{"formula": "GeP₂Sr₅", "sg": "P6₃/mmc, no. 194", "xc": "r2SCAN meta-GGA", "crystallographic density D_x [g/cm^3]": 3.48, "formation energy ΔE_cp relative to the most competing phases [meV/atom]": 206, "energy of cohesion [eV atom⁻¹]": 3.28, "DOS at the Fermi level [per eV per atom]": 0.03}